DFT results

Crystal & Symmetry & System & Theory & Remark & Result \\
\hline
monoclinic BaCuCrTe3(010) surface & P21/m & thickness t = 10.5 Å & MS1 & doubtful: it includes the strain energy of another functional's geometry & surface energy 0.5 J/m² \\
tetragonal CaWO4(101) surface & I41/a & thickness t = 9.5 Å & DFT (PBEsol) & - & electron affinity 1.8 eV \\
trigonal CsC & P31m & neutral C interstitial, supercell of 36 atoms, under carbon-rich conditions & PET-OMat-S (machine-learned potential) & - & formation energy 0.5 eV \\
orthorhombic Ru2NiAgAl6 & Amm2 & neutral Ni-on-Ru antisite defect (next to 9 Al, 1 Ni and 4 Ru), calculated in a cell of 30 atoms & r²SCAN+rVV10 & - & density of states within about 0.4 eV of the Fermi level 0.267 states/eV per atom \\
trigonal In6NP5 & P3m1 & As-for-N substitution, 1 in every 4 substituted & r2SCAN meta-GGA & - & lattice constant a 4.108 Å; lattice constant c 20.11 Å; mean distance from the doped site to its 4 nearest neighbours 2.663 Å; change in volume per atom 2.071 % \\
TiV3O8 & Pm & - & r2SCAN meta-GGA & - & largest spin moment on one atom 0.839 μB \\
Hf2MoPtSi2 & Pmc21 & (010) surface, 15.4 Å film & HSE06 hybrid DFT & - & computed band gap 0.0 eV \\
monoclinic SnGe8C & Cm & Al-for-Ge substitution (site 4 of 8), 1 in every 24 substituted & r2SCAN meta-GGA & - & density of states within about 0.4 eV of the Fermi level 0.115 states/eV per atom \\
tetragonal SrTa2O6 & P4/mmm & neutral Sr vacancy, 36-atom simulation cell, with respect to the elemental phases & HSE06 hybrid DFT & doubtful: it includes the strain energy of another functional's geometry & formation energy 11.1 eV \\
trigonal ZrSn4S2Se8 & P3m1 & P-for-Se substitution (site 5 of 8), 1 in every 24 substituted & r²SCAN+D3(BJ)-ATM & - & computed widest gap near the Fermi level 0.213 eV; computed gap between filled and empty levels 0.213 eV \\
monoclinic In3Al5PAs7 & Pm & neutral As-on-In antisite defect (site 2 of 3), 32-atom simulation cell, with respect to the elemental phases & SCAN & doubtful: it includes the strain energy of another functional's geometry & formation energy 1.9 eV \\
RhGaSe3 & - & neutral Ga vacancy in a sheet, 20-atom simulation cell, with respect to the elemental phases & SCAN & doubtful: it includes the strain energy of another functional's geometry & formation energy 2.9 eV \\
chalcopyrite CuInTe2 & - & Ga-for-Cu substitution, 1 in every 8 substituted & r2SCAN meta-GGA & doubtful & net spin moment of the cell 0.251 μB; largest spin moment on one atom 0.047 μB \\
B2 YZn & Pm-3m & - & r2SCAN meta-GGA & - & density 5.660 g/cm³; mean distance to the nearest neighbour 3.086 Å; mean distance from Zn to its 8 nearest neighbours 3.086 Å \\
rhombohedral BaCu2Al(10-10) surface & R-3m & thickness t = 6.2 Å & HSEsol & - & density of states within about 0.2 eV of the Fermi level 0.367 states/eV per atom \\
Ta3Ru & Pm-3n & Pd substituting for Ru, 1 in 8 & HSE06 hybrid DFT & - & substitution energy 0.3 eV \\